Simulation summary

When a C vacancy with added 2 H near the interface of nitrided SiO2 on the polar faces of 4H-SiC (3.8 Å into the 4H-SiC from interface 1, the Si face, (0001), of 4H-SiC against nitrided SiO2) is calculated with r2SCAN meta-GGA (remark: one site in one model; a metastable level in HSE06; the same calculation in HSE06 missed its lab check), the transition level above valence band of 4H-SiC (0/-1) is 2.52 eV and the transition level above valence band of 4H-SiC (-1/-2) is 2.57 eV.